First-principles data

formula & space group & case & theory & remark & effective mass of electrons [m_e] \\
\hline
monoclinic MgBeTe$_{4}$ & P2$_{1}$/c & - & DFT-PBE & - & 0.32 \\
triclinic HfPbGeSiO$_{8}$ & P$\bar{1}$ & - & DFT (LDA) & - & 0.36 \\
trigonal ordered MoSe$_{0.5}$S$_{1.5}$ & P3m1 & +0.8% equibiaxial strain in (0001) & rev-vdW-DF2 & - & 0.65 \\
monoclinic SiGeP$_{2}$O & P2$_{1}$ & +1% equibiaxial strain in (010) & LAK & - & 0.46 \\
orthorhombic YAl$_{2}$GaN$_{4}$ & Cmmm & +1.5% equibiaxial strain in (010) & DFT-PBE & - & 0.20 \\
orthorhombic ordered LuTa$_{0.5}$Nb$_{0.5}$O$_{4}$ & Immm & uniaxial [001] strain of +2.4%, laterally clamped & DFT-r2SCAN & doubtful & 1.11 \\
cubic ordered Mg$_{0.5}$Zn$_{0.5}$Rh$_{2}$O$_{4}$ & F$\bar{4}$3m & - & PBEsol+U & - & 0.56 \\
tetragonal ordered W$_{0.75}$Mo$_{0.25}$Se$_{3}$ & P4 & - & PBE+D3(BJ) & doubtful: the gap is so narrow that the bands may be inverted & 0.32 \\
MgCdZnO3 & P3m1 & +2% biaxial strain in the (11-20) plane, other dimensions held & DFT-r2SCAN & - & 0.22 \\
orthorhombic ordered Zr$_{0.5}$Ti$_{0.5}$NCl & Pmm2 & - & DFT (LDA) & doubtful & 0.41 \\
monoclinic cadmium metastannate & C2/m & under uniaxial strain of +2.4% in the [010] direction & DFT-PBE & - & 0.19 \\
monoclinic InAlS$_{3}$ & Cm & - & vdW-DF-cx & - & 0.40 \\
orthorhombic BaSnTi$_{2}$O$_{6}$ & Pmm2 & - & PBEsol+U & doubtful & 0.88 \\
rhombohedral Sr$_{2}$F$_{3}$Cl & R3m & - & DFT-r2SCAN & - & 0.52 \\
Na7AgB4O10 & P1 & - & DFT-PBE & - & 0.56 \\
trigonal YScInN$_{3}$ & P3m1 & - & optB88-vdW & - & 0.47 \\